First-principles data

- MgAg2Al (Fm-3m), (110) surface, 6.9 Å film: PBE mean nearest-neighbour distance 2.798 Å, slab thickness d between the centres of the outermost atoms 4.992 Å, separation of the closest pair of atoms 2.775 Å
- CuAl2-type Ta2Ni(101) surface (I4/mcm), 9.6 Å thick layer: optB88-vdW calculated band gap 0.00 eV [measured: bulk Ta2Ni (C16, I4/mcm): band gap = 0 eV (a metal, no gap)]
- rhombohedral ordered In0.5Ga0.5AlO3 (R3): r2SCAN (remark: doubtful: it includes the strain energy of another functional's geometry) ΔE_f -2.55 eV per atom
- CaZn2Si2 (Imm2), neutral Si vacancy (4-fold site), 25-atom cell, from the pure elements: PBE energy of formation 0.54 eV
- orthorhombic O1 Sn1 (Pmn21), atomically thin sheet, thickness of 2 layers: r2SCAN+rVV10 electron affinity χ 3.08 eV [measured: O1 Sn1 (P4/nmm): electron affinity = 3.8 eV (printed film about 4 nm thick, UPS)]
- Mg2ZnCd3SSe5 (P3m1): PET-OMAD-S (machine-learned potential) elastic tensor component C44 11.94 GPa, maximum zone-centre vibrational frequency of the computational cell 306.8 1/cm, ΔH_mix relative to Mg2Zn4SSe5 (P3m1) and Mg2Cd4SSe5 (P3m1) 18.36 meV/atom
- ordered ZrTe0.75S0.25Se, atomically thin sheet: RPBE (remark: doubtful: it includes the strain energy of another functional's geometry) mixing energy relative to isostructural ZrSSe and ZrTeSe sheets 3.332 meV/atom
- NaBaP (P-62m), (10-10) surface, 13.6 Å film: PBE calculated minimum vertical band gap 0.596 eV
- trigonal P2 Pd3 S8 (P-3m1), atomically thin sheet, thickness of 2 layers: PBE0@PBE electron affinity χ 4.15 eV
- monoclinic I2 Nb1 O1 (C2): r2SCAN+D3(BJ) ΔE_f -1.63 eV per atom
- tetragonal ordered Sn0.3Si0.7 (I-4m2), Al at the Sn position (next to 4 Sn), x_Al = 6.67%: r2SCAN unit-cell edge length a 4.028 Å, c-axis length 29.34 Å, mean distance between the dopant and its 4 nearest neighbours 2.611 Å, change in average atomic volume -0.781 %
- C, substitutional Li dopant in a sheet, x_Li = 1.39%: HSE06 (remark: doubtful: the k-mesh, or the interpolation on it, may be too coarse) ionization potential 4.17 eV
- ScZnInO4 (R3m), Al substituting for Zn, 1 in 4: SevenNet-l3i5 (machine-learned potential) substitution energy E_sub -2.77 eV
- La3LuO6 (R-3): revPBE calculated band gap 4.07 eV
- rhombohedral C3 Hf2 N1 Zr2 (R-3m): r2SCAN+rVV10 density of electronic states g(E) within roughly 0.2 eV on either side of the Fermi level 0.138 states/eV per atom
- tetragonal ordered Mg0.5Zn0.5O (P-4m2), La at the Mg position, +2% (001) epitaxial strain, dopant fraction 1/8: PBE unit-cell edge length a 3.350 Å, c-axis length 4.587 Å, mean distance between the dopant and its 4 nearest neighbours 2.276 Å, change in average atomic volume 4.100 %